Calculated properties

At the r²SCAN level, orthorhombic Zr4RuN2 (Cmcm) shows a field gradient Vzz (Ru) of -11.6 ×10²¹ V/m², a field gradient's asymmetry (Ru) of 0.63, a quadrupole coupling size (Ru) of 129 MHz, a highest NQR line (Ru) of 36.2 MHz, a field gradient Vzz (N) of -0.40 ×10²¹ V/m² and a field gradient's asymmetry (N) of 0.41.

At the r²SCAN level, rhombohedral MgIr2In4 (R-3m) shows a field gradient Vzz (Mg) of -4.43 ×10²¹ V/m², a field gradient's asymmetry (Mg) of 0.00, a quadrupole coupling size (Mg) of 21.3 MHz and a highest NQR line (Mg) of 6.39 MHz.

According to r²SCAN, orthorhombic ZrNi2Ir (Pmmn) has a field gradient Vzz (Zr) of 0.53 ×10²¹ V/m², a field gradient's asymmetry (Zr) of 0.72, a quadrupole coupling size (Zr) of 2.27 MHz, a highest NQR line (Zr) of 0.628 MHz, a field gradient Vzz (Ni) of -1.21 ×10²¹ V/m² and a field gradient's asymmetry (Ni) of 0.17.

At the r²SCAN level, tetragonal Ba4Sr3In (P4/mmm) shows a field gradient Vzz (In) of -6.78 ×10²¹ V/m², a field gradient's asymmetry (In) of 0.00, a quadrupole coupling size (In) of 127 MHz and a highest NQR line (In) of 21.1 MHz.

According to r²SCAN, tetragonal Zr5Te4 (I4/m) has a field gradient Vzz (Te) of 5.81 ×10²¹ V/m² and a field gradient's asymmetry (Te) of 0.08.

At the r²SCAN level, monoclinic RbLiMgO2 (C2/m) shows a field gradient Vzz (Rb) of -4.48 ×10²¹ V/m², a field gradient's asymmetry (Rb) of 0.69, a quadrupole coupling size (Rb) of 14.5 MHz, a highest NQR line (Rb) of 7.79 MHz, a field gradient Vzz (Li) of 0.172 ×10²¹ V/m² and a field gradient's asymmetry (Li) of 0.64.

According to r²SCAN, Sr2RhTaO6 (I4/m) has a field gradient Vzz (Sr) of -3.74 ×10²¹ V/m², a field gradient's asymmetry (Sr) of 0.00, a quadrupole coupling size (Sr) of 27.6 MHz, a highest NQR line (Sr) of 4.60 MHz, a field gradient Vzz (Rh) of 0.74 ×10²¹ V/m² and a field gradient's asymmetry (Rh) of 0.00.

According to r²SCAN, monoclinic Ca3TaNb2N6 (C2/m) has a field gradient Vzz (Ta) of -4.62 ×10²¹ V/m², a field gradient's asymmetry (Ta) of 0.06, a quadrupole coupling size (Ta) of 354 MHz, a highest NQR line (Ta) of 75.8 MHz, a field gradient Vzz (Nb) of -2.24 ×10²¹ V/m² and a field gradient's asymmetry (Nb) of 0.02.

According to r²SCAN, hexagonal ZrTi3In3 (P63/m) has a field gradient Vzz (Zr) of 6.09 ×10²¹ V/m², a field gradient's asymmetry (Zr) of 0.11, a quadrupole coupling size (Zr) of 25.9 MHz, a highest NQR line (Zr) of 7.76 MHz, a field gradient Vzz (Ti) of 2.58 ×10²¹ V/m² and a field gradient's asymmetry (Ti) of 0.63.

According to r2SCAN+U+rVV10, monoclinic TlAgFe2I8 (C2/m) has a field gradient Vzz (Tl) of -8.14 ×10²¹ V/m², a field gradient's asymmetry (Tl) of 0.31, a field gradient Vzz (Ag) of -1.85 ×10²¹ V/m², a field gradient's asymmetry (Ag) of 0.86, a field gradient Vzz (Fe) of -2.32 ×10²¹ V/m² and a field gradient's asymmetry (Fe) of 0.03.

At the r²SCAN level, orthorhombic Ba2CaAlGe2 (Ibam) shows a field gradient Vzz (Ge) of -8.85 ×10²¹ V/m², a field gradient's asymmetry (Ge) of 0.37, a quadrupole coupling size (Ge) of 42.0 MHz and a highest NQR line (Ge) of 6.92 MHz.

At the r²SCAN level, cubic PrPt4In (F-43m) shows a field gradient Vzz (Pr) of 0.00 ×10²¹ V/m² and a field gradient Vzz (In) of 0.00 ×10²¹ V/m².

At the r2SCAN+rVV10 level, monoclinic BiAtBr4 (C2/c) shows a field gradient Vzz (Bi) of 7.38 ×10²¹ V/m², a field gradient's asymmetry (Bi) of 0.07, a quadrupole coupling size (Bi) of 75.3 MHz, a highest NQR line (Bi) of 12.6 MHz, a field gradient Vzz (At) of 373 ×10²¹ V/m² and a field gradient's asymmetry (At) of 0.01.

At the r²SCAN level, Li4TiOsO6 (C2) shows a field gradient Vzz (Ti) of 2.07 ×10²¹ V/m², a field gradient's asymmetry (Ti) of 0.11, a quadrupole coupling size (Ti) of 12.4 MHz and a highest NQR line (Ti) of 2.64 MHz.

According to r2SCAN+U, trigonal NiVAsO6 (P-31c) has a field gradient Vzz (O) of 7.33 ×10²¹ V/m², a field gradient's asymmetry (O) of 0.90, a quadrupole coupling size (O) of 4.54 MHz and a highest NQR line (O) of 1.22 MHz.

According to r²SCAN, trigonal LaBiSnO6 (P-31c) has a field gradient Vzz (La) of -5.24 ×10²¹ V/m², a field gradient's asymmetry (La) of 0.00, a quadrupole coupling size (La) of 26.1 MHz, a highest NQR line (La) of 5.59 MHz, a field gradient Vzz (Bi) of 11.2 ×10²¹ V/m² and a field gradient's asymmetry (Bi) of 0.00.